Calculated properties

Within phonons alone in r2SCAN, at 300 K, Sc2WB6 (R-3m) is found to have a r2SCAN electron mean free path at 300 K of 33.3 nm.

CrB-type ThPt was studied in r²SCAN, where its magnetic moment per atom equals 0.0 μB/atom.

Within r2SCAN+rVV10, Ba4PdAs2 (Cc) is found to have a bulk modulus of 32 GPa.

V2MnOs (Fm-3m) was studied in r2SCAN, with independent particles, where its 365 nm k value of the film equals 3.22 and its n (film, λ = 365 nm) equals 3.57.

La2O2(O2) (C2/m) was studied in HSE, where its maximum directional lattice thermal conductivity κ_lat at T = 300 K (BTE with HSE06 force constants) equals 9.19 W m-1 K-1.

Within r²SCAN, ordered Ba0.5Sr1.5PdO3(001) surface (Pmm2) is found to have a γ_surf of 0.6 J/m^2.

NdAg2Zn2(AsO4)3 (I4_1/acd) was studied in r²SCAN, where its bulk modulus equals 121 GPa.

Within r2SCAN+rVV10, Sr3NdO4 (Pm-3m) (remark: 4f moments left out) is found to have a magnetic moment per atom of 0.0 μB/atom.

GeF2(011) surface (P2_12_12_1) was studied in r2SCAN+D4, where its γ_surf equals 0.2 J/m^2.

Be3WN4(010) surface (Pmn2_1) was studied in r²SCAN, where its γ_surf equals 1.0 J/m^2.

Within r2SCAN0, Pt2Hf3O10 (C2/m) is found to have a calculated minimum direct band gap of 4.25 eV, a volumetric mass density of 9.96 g/cm^3 and a signed distance to the hull of all other phases (positive above) of 61 meV/atom.

Within r²SCAN, Y2PaFe2 (C2/c) is found to have a magnetic moment per atom of 0.0 μB/atom.

Ca2BeSi3 (P6/mmm) (spin-orbit: if heavy) was studied in linear response in r2SCAN, where its electron-phonon mass enhancement parameter λ equals 0.48.

Within HSE06, on the structure from r2SCAN, RbAsP2O7 (P-1) is found to have a HSE06 electronic dielectric constant of 2.44.

Ge3NbN5 (P-3m1) was studied in r²SCAN, where its average volume per atom equals 12 Å^3/atom.

Li3Mg2ZnAs3 (Imm2) was studied in r²SCAN, where its magnetic moment per atom equals 0.0 μB/atom.